Computed values

r2SCAN+rVV10 gives MgCdIn2I6 (space group P21/m) a bulk modulus of 18 GPa.
r²SCAN predicts that the (100) surface plane of BaThPt4 (space group No. 216) (another cut) has a surface energy of 1.24 J/m².